Simulation summary

An In atom (neighbours O at 2.08, 2.11, 2.17, 2.21 and 2.25 Å; nearest metal Zn at 3.15 Å; 2.44 Å from the defect) at an O vacancy (charge +2; the missing O was bonded to 3 In and 1 Zn; nearest metals Zn at 2.1 Å, In at 2.4 Å, In at 2.7 Å, In at 2.8 Å and Ga at 3.2 Å) in amorphous indium gallium zinc oxide with an atomic ratio of In:Ga:Zn = 4:1:1 was studied in LAK on r²SCAN geometries (remark: such values missed their lab check, which had only other elements; a learned potential made the glass; includes a lasting rearrangement of the glass), where its QCC C_Q for In-115 equals 304 MHz and its asymmetry parameter η of the electric field gradient tensor equals 0.33.
Within r²SCAN+rVV10, the reaction BuSH → SBu* + H* (by S-H scission, opening one of the surface's Si-Ge bonds; BuSH = butanethiol) on Si0.5Ge0.5(100), with OH on each dimer's Si and H on its Ge, on alternate sides of the row (1.22 nm² cell) (remark: one random arrangement of the alloy) is found to have a d_TS(H–Ge) of the bond formed in the reaction of 2.51 angstrom, a d_TS(S–Si) of the bond formed in the reaction of 2.30 angstrom, a d_TS(S–H) of the bond cleaved in the reaction of 1.37 angstrom, a d_TS(Ge–Si) of the bond cleaved in the reaction of 3.76 angstrom, a lower limit of the transition-state imaginary frequency of 125 1/cm and a ZPE(TS) − ZPE(separated reactants) of 0.01 eV.
Within HSE06 ΔSCF on r²SCAN+rVV10 geometries, a C atom (in C4H9AlO; bonded to 3 H and C; one of 2 alike) of the adsorbed product of the step O-AlMe(OiPr)* + H → O-Al(OiPr)(CH2)* + H2 (earlier: AlMe2(OiPr) monomer binds at O-H and loses Me as CH4) on α-cristobalite SiO2(101) with 4.9 single silanols per nm² (coverage 0.61 per nm²) (remark: its lab check passed, but had no case like this; the product may have lower forms) is found to have a C 1s core-level binding energy (CLBE, from the surface's pre-adsorption vacuum level, aligned to one measured peak) of 289.91 eV.
Within GGA-PBEsol, interstitial Fe in zinc-blende GaAs [F-43m] (charge +1, 3 unpaired electrons) (remark: rough, as an atom is too loosely held to be harmonic; sensitive to a small gap between the defect's levels) is found to have an on-site spring constant k_min of iron in the most compliant direction of 2.2 eV/Å², a middle eigenvalue of the on-site force-constant matrix of Fe of 2.5 eV/Å² and an on-site IFC of Fe (stiffest axis) of 4.3 eV/Å².
Within r²SCAN+rVV10, polar o-Hf0.5Zr0.5O2 with 6.25% of the cations replaced by Al and 1.56% of the O sites left vacant as compensation (biaxially strained (+2%) (001) film, single Hf15Zr15Al2O63 SQS, coherent polarization reversal, O-crossing path through Pbcm (cation planes traversed)) (remark: this method missed its lab check; real films switch at far lower fields) is found to have a forward-switching intrinsic E_c, from the steepest gradient of the energy–polarization path of 18.2 MV/cm and an intrinsic coercive field for backward switching, from the steepest slope of the energy path of 15.7 MV/cm.
Al(C2H5)F2 on Al-terminated Al3Ti(110) was studied in r²SCAN+rVV10//rev-vdW-DF2 (remark: the same calculation in rev-vdW-DF2 missed its lab check), where its ΔE_ads (negative for stable adsorption) equals -2.18 eV and its formation energy relative to Al(s), CH4(g), HF(g) and H2(g) equals -3.30 eV.
Within r²SCAN with semicore states, a Zn atom (bonded to 5 O at 1.92 to 2.49 Å) in amorphous-phase InGaZnO4 (melt-quench model no. 3, without defects) (remark: such values missed their lab check; a learned potential made the glass) is found to have a ⁶⁷Zn quadrupolar coupling constant C_Q of -14.6 MHz.
Ca_Ge in Ge (charge state -2, off-site Ca (interstitial–vacancy-like), free-carrier scattering neglected, defect concentration 1×10²⁰ cm⁻³) was studied in HSE06 (partly with r²SCAN force constants) + T-matrix and Boltzmann transport (remark: the same calculation in r2SCAN missed its lab check on dopants that give free carriers; from a small supercell, whose images affect the defect strongly), where its average phonon-defect scattering rate at 0.5 THz equals 0.23 ns⁻¹, its average phonon-defect scattering rate at 1 THz equals 5.0 ns⁻¹, its average phonon-defect scattering rate at 1.5 THz equals 120 ns⁻¹, its average phonon-defect scattering rate at 2 THz equals 140 ns⁻¹, its average phonon-defect scattering rate at 3 THz equals 100 ns⁻¹ and its average phonon-defect scattering rate at 4 THz equals 71 ns⁻¹.